Computed values

Task: estimate the r2SCAN result for BaAg2In2 (space group I4/mmm).
Answer: NN Ag–Ag separation 2.83 Å, nearest-neighbour bond length d(Ag–In) 2.86 Å and nearest-neighbour bond length d(Ba–Ag) 3.63 Å

Q: What does r²SCAN+U give for V2O3F (space group Imma)?
A: The C11 is 380 GPa, the C12 is 129 GPa, the C13 is 139 GPa, the C22 is 466 GPa, the C23 is 70.5 GPa and the C33 is 129 GPa.

Q: What does r²SCAN + SOC give for CsNa2P (space group Pmmn, orthorhombic)?
A: The VB spin splitting is 0.00 meV, the valence-band spin-splitting coefficient α is 0.00 eV Å, the conduction-band spin splitting is 0.00 meV and the spin-splitting strength α in the conduction band is 0.00 eV Å.

Q: What does r2SCAN give for Ca2Mg2Al15 (space group R-3m, rhombohedral)?
A: The B0 is 68 GPa.

Q: What does r2SCAN give for Ca3AuSn3Ge2 (space group P-62m, hexagonal)?
A: The formation energy is -0.57 eV/atom.

Q: What does r2SCAN give for TaWAl2 (space group Pm, monoclinic)?
A: The unscreened Drude plasma frequency ħω_p is 4.70 eV, the smallest principal value of unscreened ħω_p is 4.37 eV, the lowest plasmon energy ħω_pl is 19.12 eV, the αs (opaque sample) is 44 %, the T_lum (film thickness 10 nm) is 18 % and the width of the energy range where the principal components of Re ε differ in sign is 0.00 eV.

Task: estimate the r2SCAN result for SrReO2N (space group Pmma, orthorhombic).
Answer: number of electrons in occupied 5d states per Re atom 4.7, occupied Re 5d band center relative to the Fermi level -5.06 eV, number of electrons in occupied 2p states per O atom 5.1, occupied O 2p band center relative to the Fermi level -5.13 eV, number of electrons in occupied 2p states per N atom 4.1 and occupied N 2p band center relative to the Fermi level -5.42 eV

Task: estimate the r2SCAN result for SrMgIn (space group P4/nmm, tetragonal).
Answer: nearest-neighbour bond length d(Mg–In) 3.00 Å and nearest-neighbour bond length d(Sr–In) 3.53 Å

Task: estimate the r2SCAN result for Sr2MgRh3As4 (space group P-4m2).
Answer: formation energy -0.84 eV/atom

Task: estimate the r2SCAN result for La6CoNiAg2 (space group R-3, rhombohedral).
Answer: formation energy -0.10 eV/atom

Q: What does r2SCAN give for CaAu5 (space group F-43m, cubic)?
A: The Vzz(Ca) is 0.00 ×10²¹ V/m².

Task: estimate the r2SCAN result for SbP4O12 (space group P21, monoclinic).
Answer: energy above the ground-state hull 56 meV per atom, cohesive energy of the solid 4.98 eV/atom, volumetric mass density 3.26 g/cc and formation energy with SOC -2.022 eV/atom

Task: estimate the r2SCAN result for the 193Ir Mössbauer spectrum of TiRhIr2Al4 (space group R-3m).
Answer: Ir Mössbauer isomer shift with respect to iridium metal 0.16 mm/s

Q: What does r2SCAN give for Rb2PbZnF6 (space group Fm-3m)?
A: The ⟨q_Bader⟩(Rb) is 0.91 e, the ⟨q_Bader⟩(Pb) is 1.58 e, the ⟨q_Bader⟩(Zn) is 1.51 e and the ⟨q_Bader⟩(F) is -0.82 e.

Q: What does r2SCAN give for Ti6AuAs2 (space group P-62m, hexagonal)?
A: The ratio of absorption cross-section to particle volume for a small sphere suspended in water at wavelengths of 400 to 700 nm is 14 μm²/μm³ and the ratio of absorption cross-section to particle volume for a small sphere suspended in water at wavelengths of 700 to 1350 nm is 3.8 μm²/μm³.

Q: What does r²SCAN+rVV10 give for Ba2ZnScSe5 (space group Cmc21, orthorhombic)?
A: The maximum ρλ over the transport axes is 99.2 ×10⁻¹⁶ Ω m².